## trigonal WMoS2Te2 [No. 156], neutral W_Mo defect, 24-atom cell, from the pure elements
MACE-MPA-0+D3(BJ) (machine-learned potential) results
formation energy: 0.33 eV

## monoclinic Ga5P4As [No. 8], neutral As_P defect (site 3 of 4), 30-atom cell, from the pure elements
PBEsol+D3 results
remark: doubtful: it includes the strain energy of another functional's geometry
formation energy: 0.20 eV

## tetragonal CsMn2P2 [No. 139], neutral V_P defect, 25-atom cell, from the pure elements
GGA-PBEsol results
formation energy: 3.61 eV

## body-centered cubic elemental tantalum, neutral O_i defect, 32-atom cell, from the pure elements
GGA-PBE results
formation energy: -3.53 eV

## trigonal In4Te2SeS [No. 156], neutral V_In defect (site 1 of 4), 32-atom cell, from the pure elements
LDA results
remark: doubtful: it includes the strain energy of another functional's geometry
formation energy: 2.63 eV

## copper (Cu), neutral V_Cu defect, 27-atom cell, from the pure elements
r²SCAN results
remark: doubtful: it includes the strain energy of another functional's geometry
formation energy: 1.17 eV
experiment: Cu (fcc, Fm-3m): vacancy formation energy 1.28 eV

## trigonal Hg2Zn2S3Se [No. 156], neutral V_Zn defect (site 2 of 2), 32-atom cell, from the pure elements
GGA-PBE results
remark: doubtful: it includes the strain energy of another functional's geometry
formation energy: 2.89 eV

## tetragonal HfZr3N4 [No. 139], neutral C_i defect, 32-atom cell, from the pure elements
PET-OMat-S (machine-learned potential) results
formation energy: 4.18 eV

## tetragonal lithium bromide (LiBr) [No. 139], neutral V_Li defect, under +2% of biaxial strain in the (001) plane, 32-atom cell, Br-rich
r²SCAN results
remark: doubtful: it includes the strain energy of another functional's geometry
formation energy: 0.86 eV

## rhombohedral Sc2GaAlO6 [No. 146], neutral V_Sc defect (site 2 of 2), 40-atom cell, from the pure elements
GGA-PBEsol results
formation energy: 12.80 eV

## rhombohedral Mg2Zn3O5 [No. 160], neutral V_Zn defect (site 2 of 3), 30-atom cell, from the pure elements
r²SCAN results
formation energy: 6.14 eV

## Li2NbBiO6 [R3], neutral Bi interstitial, 40-atom cell, from the pure elements
r²SCAN results
remark: doubtful: it includes the strain energy of another functional's geometry
formation energy: -3.19 eV

## tetragonal TiMoPd2Si4 [No. 123], neutral V_Ti defect, 32-atom cell, from the pure elements
PET-MAD-S 1.6 (machine-learned potential) results
formation energy: 1.86 eV

## cubic SnSi7 [No. 215], neutral V_Sn defect, 32-atom cell, Sn-rich
GGA-PBEsol results
remark: doubtful
formation energy: 3.23 eV

## trigonal Cd5ZnS3Se3 [No. 156], neutral Li_i defect, 48-atom cell, from the pure elements
PBE+D3(BJ) results
remark: doubtful: it includes the strain energy of another functional's geometry
formation energy: -0.39 eV

## monoclinic SnGe2N4 [No. 6], neutral V_Ge defect (site 4 of 4), 28-atom cell, from the pure elements
MS2 results
remark: doubtful: it includes the strain energy of another functional's geometry
formation energy: 7.63 eV

## trigonal CdZn3O4 [No. 156], neutral V_O defect (site 2 of 4), 32-atom cell, from the pure elements
r²SCAN results
formation energy: 4.29 eV

## rhombohedral Sb [R-3m], neutral N interstitial, 32-atom cell, from the pure elements
MACE-MPA-0 (machine-learned potential) results
formation energy: 2.15 eV

## Al3As2Sb [P3m1], neutral Al interstitial, 24-atom cell, from the pure elements
GGA-PBEsol results
formation energy: 2.31 eV

## CaMg2As2 [P-3m1], neutral As vacancy, 30-atom cell, from the pure elements
GGA-PBE results
formation energy: 3.64 eV

## trigonal NbMo3S7Se [No. 156], neutral V_Mo defect (site 1 of 3), 36-atom cell, from the pure elements
MACE-MPA-0 (machine-learned potential) results
remark: doubtful: it includes the strain energy of another functional's geometry
formation energy: 4.23 eV

## LuInAsCl, neutral In_Lu defect in a sheet, 36-atom cell, from the pure elements
r²SCAN results
remark: doubtful: it includes the strain energy of another functional's geometry
formation energy: 3.28 eV

## trigonal W3MoN4 [No. 156], neutral V_W defect (site 3 of 3), 32-atom cell, from the pure elements
WC results
remark: doubtful: it includes the strain energy of another functional's geometry
formation energy: 2.04 eV

## monoclinic manganese monoselenide (MnSe) [No. 12], neutral N_i defect, under +2% of biaxial strain in the (11-20) plane, 36-atom cell, Se-rich
LDA results
remark: doubtful: it includes the strain energy of another functional's geometry
formation energy: 0.90 eV